DFT results

[DFT-r2SCAN] SnGeSb4Te8 in Pm, neutral Te vacancy (site 2 of 8), 28-atom cell, from the pure elements (remark: doubtful: it includes the strain energy of another functional's geometry): formation energy = 1.39 eV